r2SCAN predicts that monoclinic Mg-In-Ga compound Mg8In2Ga in C2/m, #12 has an electrons per atom (filled shells, Ga 4p) of 3.5 and a band centre from the Fermi level (filled shells, Ga 4p) of -2.55 eV.

r2SCAN+rVV10 predicts that orthorhombic barium iron arsenide (Ba2FeAs2) in Ibam, #72 has an electrons per atom (filled shells, Ba 5p) of 6.0, a band centre from the Fermi level (filled shells, Ba 5p) of -13.95 eV, an electrons per atom (filled shells, Fe 3d) of 6.6, a band centre from the Fermi level (filled shells, Fe 3d) of -3.32 eV, an electrons per atom (filled shells, As 4s) of 1.8 and a band centre from the Fermi level (filled shells, As 4s) of -10.42 eV.

r2SCAN predicts that trigonal potassium thallium chromium oxide (KTlCr2O8) in P-3, #147 has an electrons per atom (filled shells, Cr 3d) of 3.9, a band centre from the valence band top (filled shells, Cr 3d) of -3.36 eV, an electrons per atom (filled shells, O 2p) of 4.7 and a band centre from the valence band top (filled shells, O 2p) of -1.84 eV.

r2SCAN gives hexagonal lanthanum dioxymonocyanamide in P63/mmc, #194 an electrons per atom (filled shells, La 5d) of 1.2, a band centre from the valence band top (filled shells, La 5d) of -2.33 eV, an electrons per atom (filled shells, La 4f) of 0.2, a band centre from the valence band top (filled shells, La 4f) of -1.37 eV, an electrons per atom (filled shells, C 2p) of 1.9 and a band centre from the valence band top (filled shells, C 2p) of -4.30 eV.

r2SCAN gives monoclinic Pd-Ag-Au compound PdAg4Au in C2/m, #12 an electrons per atom (filled shells, Pd 4d) of 9.6, a band centre from the Fermi level (filled shells, Pd 4d) of -2.14 eV, an electrons per atom (filled shells, Ag 4d) of 9.9, a band centre from the Fermi level (filled shells, Ag 4d) of -4.60 eV, an electrons per atom (filled shells, Au 5d) of 9.8 and a band centre from the Fermi level (filled shells, Au 5d) of -4.26 eV.

r2SCAN gives hexagonal Ba5ClO15Re3 in P63cm, #185 an electrons per atom (filled shells, Cl 3p) of 5.8 and a band centre from the valence band top (filled shells, Cl 3p) of -1.35 eV.

r2SCAN+U gives monoclinic thallium chromium fluoride (TlCrF4) in C2/c, #15 an electrons per atom (filled shells, F 2p) of 5.6 and a band centre from the valence band top (filled shells, F 2p) of -3.73 eV.

r2SCAN+rVV10 predicts that tetragonal Ba-Zn-Bi compound BaZnBi2 in I4/mmm, #139 has an electrons per atom (filled shells, Bi 6p) of 4.2 and a band centre from the Fermi level (filled shells, Bi 6p) of -2.15 eV.

r2SCAN gives orthorhombic Sc-Cu-Ga compound ScCuGa in Pnma, #62 an electrons per atom (filled shells, Ga 4p) of 2.9 and a band centre from the Fermi level (filled shells, Ga 4p) of -2.45 eV.

r2SCAN gives hexagonal Sc-Cu-Sn compound Sc6CuSn2 in P-62m, #189 an electrons per atom (filled shells, Sc 3d) of 1.8, a band centre from the Fermi level (filled shells, Sc 3d) of -1.35 eV, an electrons per atom (filled shells, Cu 3d) of 9.6, a band centre from the Fermi level (filled shells, Cu 3d) of -3.50 eV, an electrons per atom (filled shells, Sn 5s) of 1.4 and a band centre from the Fermi level (filled shells, Sn 5s) of -7.73 eV.

r2SCAN predicts that hexagonal neodymium nickel gallium sulfide (Nd3NiGaS7) in P63, #173 has an electrons per atom (filled shells, Nd 5d) of 1.8, an electrons per atom (filled shells, Ni 3d) of 8.5, a band centre from the valence band top (filled shells, Ni 3d) of -2.19 eV, an electrons per atom (filled shells, Ga 4s) of 0.9, a band centre from the valence band top (filled shells, Ga 4s) of -7.78 eV and an electrons per atom (filled shells, Ga 4p) of 1.7.

r2SCAN gives monoclinic ordered PdSn0.75Ge0.25 in Pm, #6 an electrons per atom (filled shells, Ge 4s) of 1.5, a band centre from the Fermi level (filled shells, Ge 4s) of -8.68 eV, an electrons per atom (filled shells, Ge 4p) of 2.6 and a band centre from the Fermi level (filled shells, Ge 4p) of -3.63 eV.